ordered K₀.₈₇₅Na₀.₁₂₅ScCl₂F₂ (space group Fmm2, orthorhombic) / r²SCAN / density 2.39 g/cm³ / energy above competing phases 11 meV/atom / cohesive energy 4.74 eV/atom
Si: silicon with 2 B, 1 F and 1 H added, and 1 Si removed, in charge state −1, structure 87a6b8 / r²SCAN / energy from the start -1.76 eV
beta-INZr / vdW-DF3-opt2 / exfoliation energy 17.7 meV/Å²
homoepitaxial growth of Rh on Rh(100) at 520 K with a flux of 0.03 ML s⁻¹ / PBE / terrace barrier 0.912 eV / descent barrier 1.21 eV